compound  space group  method  remark  result
tantalum iodide (TaI$_{4}$)  P$\bar{1}$  r2SCAN+rVV10//rev-vdW-DF2  not checked against measurements  formation energy per atom (from solid Ta and I₂ gas) -0.8 eV per atom
skutterudite RhP$_{3}$  -  optB88-vdW//rev-vdW-DF2  not checked against measurements  harmonic formation enthalpy at 298 K relative to solid Rh and black P -0.573 eV per atom